## a-In-Ga-O (cation ratio In:Ga = 1:2), O atom (bonded to 3 Ga; 3.75 Å from the defect) at interstitial H (charge -1; as H on metal; nearest metals Ga at 1.8 Å, In at 2.0 Å, In at 2.1 Å, Ga at 3.0 Å and Ga at 3.6 Å)
DFT (r2SCAN) results
remark: not checked against measurements; a learned potential made the glass; usually not the lowest form at this charge; without the cell's charged background, about 0.2 eV higher per unit of positive charge; with the core hole its sign may differ
initial-state O 1s binding-energy shift (relative to its element's mean in the defect-free film): 0.12 eV
initial-state O 1s binding-energy shift (relative to the same atom without the defect): -0.10 eV

## OsAl (Pm-3m), Zr migration by the vacancy mechanism, starting from Zr on Os's site and a vacancy of Os, whose lowest pair has Zr moved to Al's site
RPBE on r2SCAN geometries results
remark: the same calculation in r2SCAN missed its lab check; an upper bound
activation energy of diffusion at a fixed vacancy concentration: 2.68 eV

## Al(C2H5)3 adsorbed on the mixed aluminum/iridium-terminated (110) face of IrAl already covered with 6.8 chlorine atoms per square nanometer, lateral cell area: 1.02 nm²
r2SCAN+rVV10//rev-vdW-DF2 results
remark: the same calculation in rev-vdW-DF2 missed its lab check on clean surfaces; an adsorbed state may be short-lived; it may split as it lands; a bond is so stretched that an adsorbate may be little more than its pieces; it binds differently on the clean surface
change in adsorption energy from the clean surface (positive if weaker): 0.90 eV

## β-Si3N4(0001) with a mixed termination of 6.0 OH nm⁻² and 6.0 NH nm⁻², etch step (*N)2(*NH)Si(OH) + HF(g) + NH3(g) → (*N)(*NH)SiF(OH) + *NH + NH3(g) (HF breaking the Si-N back bond (to *N), with NH3 as the proton's relay), 1.50 nm² slab model
transition-state theory on HSE06-D3(BJ)//r2SCAN+rVV10 with a ωB97M-V cluster correction results
remark: r2SCAN+rVV10 missed its lab check on barriers; a higher saddle may lie on the way; a proton is already shared or passed in the adsorbed state; the saddle covers only a later part of the step; the surface is metastable, as it has a lower form
log10 of the rate constant of crossing the barrier in s⁻¹ (from the adsorbed state, 25 °C): -11.2
log10 of the rate constant of crossing the barrier in s⁻¹ (from the adsorbed state, 250 °C): -0.5
log10 of the rate constant of crossing the barrier in s⁻¹ (from the adsorbed state, 600 °C): 5.3

## monoclinic HfO2 (P21/c), Ca on Hf's site next to Si on Hf's site, in its lowest form at each charge
hybrid DFT (HSE06) results
remark: not checked against measurements
lowest principal value of the elastic dipole (positive if it expands the crystal) (charge -2, Fermi level at the valence band top): -5.9 eV
middle principal value of the elastic dipole (positive if it expands the crystal) (charge -2, Fermi level at the valence band top): 11.4 eV
highest principal value of the elastic dipole (positive if it expands the crystal) (charge -2, Fermi level at the valence band top): 20.4 eV

## Mo monomer at an A step (square microfacet) on Re(0001)
RPBE results
remark: the same calculation in r2SCAN+rVV10 missed its lab check on metal adatoms
adsorption energy at the step's foot, from the free atom (negative if bound): -5.701 eV

## a single W adatom on Ru(0001) with Ti in a quarter of its top layer
RPBE results
remark: not checked against measurements; the added element's arrangement is assumed
hopping diffusion barrier in the easiest direction: 1.685 eV

## bare W(110) surface, surface W atom (bonded to H and 10 W; level with the adsorbate-free surface's top heavy atom; one of 4 alike) beside the adsorbed product of the step SiH3* → SiH2* + H* (earlier: SiH4 dissociates at its bond to H), areal coverage of 0.88 per square nanometer
RPBE ΔSCF on r2SCAN+rVV10 geometries results
remark: its lab check passed, but had no case like this; the product may have lower forms
core-level W 4f7/2 binding energy (from the Fermi level, calibrated to one measured line): 31.17 eV
core-level W 4f7/2 binding-energy shift (relative to the substrate's own line): -0.22 eV

## amorphous mixed oxide of indium, gallium and zinc in the atomic proportions 2:1:3, O atom (bonded to 2 In, 1 Ga and 1 Zn at 1.85 to 2.35 Å), non-defective cell, melt-quench realization 4
r2SCAN with semicore states results
remark: such values missed their lab check; a learned potential made the glass
quadrupole coupling C_Q of ¹⁷O: 3.06 MHz

## the reactant complex of the gas-phase ligand exchange CuCl + Si(CH3)3(N(CH3)2) → Cu(N(CH3)2) + SiCl(CH3)3, singlet
ωB97X-D3(BJ) results
entropy at 298 K and 1 bar relative to the separated reactants: -165.6 J/(mol K)
total Hirshfeld charge on the first reactant's atoms: -0.21 e

## the transition state of the gas-phase silylation Ti(CH3)Cl3 + SiHCl3 → Ti(SiCl3)(CH3)Cl2 + HCl, singlet path
ωB97X-D3(BJ) results
magnitude of the imaginary frequency: 504 cm-1
Ti-H distance (additional bond between the two reactants): 1.97 Å
Ti-H Mayer bond order (additional bond between the two reactants): 0.18
total Hirshfeld charge on the first reactant's atoms: 0.00 e

## amorphous mixed oxide of indium, gallium and zinc in the atomic proportions 1:2:1, O atom (bonded to 2 In and 2 Ga; 3.53 Å from the defect) at an O vacancy (charge 0; the missing O was bonded to 1 In and 3 Ga; nearest metals Ga at 1.4 Å, In at 2.0 Å, Ga at 2.3 Å, Ga at 2.6 Å and Ga at 3.5 Å)
HSE06 on r2SCAN geometries results
remark: such values missed their lab check; a learned potential made the glass; the sign means little, as η is near 1
quadrupole coupling C_Q of ¹⁷O: -1.95 MHz